First-principles data

Ni3In2Bi in P-6m2, neutral Bi-on-Ni antisite, 36-atom cell, from the pure elements by MACE-MPA-0 (machine-learned potential) → formation energy 2.70 eV